First-principles data

We ran r2SCAN+U on KMnVO4 (I-4, #82) and found that its theoretical smallest direct band-gap energy Eg,dir is 3.04 eV.
When ordered Cs0.75Rb0.25Si (Cc, #9) is calculated with hybrid DFT (HSE06), the theoretical smallest direct band-gap energy Eg,dir is 2.08 eV.
When KLi2P (Pmmn, #59) is calculated with LAK, the formation energy is -0.65 eV per atom.
When pyrite-type platinic oxide is calculated with HSE06+D3, the magnetization M is 0.00 Bohr magnetons per atom.
We ran r2SCAN+rVV10 on CsBiCl6 (Fm-3m, #225) and found that its calculated density is 2.26 g/cm^3, its energy above the convex hull of competing phases is 234 meV/atom and its cohesive energy (E_coh) is 2.47 eV per atom.
We ran r2SCAN+rVV10 on KBF2(OH)2 (C2/c) and found that its calculated density is 2.31 g/cm^3, its energy above the convex hull of competing phases is 32 meV/atom and its cohesive energy (E_coh) is 4.68 eV per atom.
We ran AFQMC on cohesion (with the RPA's size correction) on Nowotny–Juza lithium zinc nitride and found that its cohesive energy from auxiliary-field quantum Monte Carlo is 3.02 eV per atom and its proportion of the cohesion energy arising from correlation effects is 54 %.
When BaBeP2O7 (C2, #5) is calculated with DFT (r2SCAN), the formation energy is -2.82 eV per atom.
When Hg3O2(SO4) (trimercury dioxide sulfate) (Cm, #8) is calculated with r2SCAN+rVV10, the magnetization M is 0.00 Bohr magnetons per atom.
We ran DFT (r2SCAN) on Pb2(SeO4)F2 (C2/c, #15) and found that its magnetization M is 0.00 Bohr magnetons per atom.
When MnS (P63/mmc) is calculated with hybrid DFT (HSE06), the theoretical smallest direct band-gap energy Eg,dir is 2.89 eV.
We ran r2SCAN+rVV10 on TlCdSbTe3 (Cc, #9) and found that its formation energy is -0.30 eV per atom.
We ran r2SCAN+rVV10 on RbLiMn2Bi2 (P4/nmm, #129) and found that its maximum on-site magnetic moment is 4.34 μ_B, its magnetization is 0.00 T and its E(lowest non-FM order) − E(FM) is -239 meV per magnetic atom.
When NaYPb (F-43m, #216) is calculated with DFT (r2SCAN), the formation energy is -0.38 eV per atom.
When TbFe2H2 (I-4) is calculated with DFT-PBE, the formation energy is -0.15 eV per atom.
When Eu9O8Cl2 (R-3m, #166) is calculated with DFT-PBE, the average volume per atom is 18.5 Å³ per atom.